Task: estimate the hybrid DFT (HSE06) result for O on N's site in h-BN (space group P63/mmc) (remark: a further charge may be stable; this method missed its lab check).
Answer: highest stable charge state 1 e and lowest stable net charge -1 e

Task: estimate the hybrid DFT (HSE06) result for Zn on Ti's site in cubic SrTiO3 (space group Pm-3m) (remark: a charge may not be stable).
Answer: highest stable charge state 2 e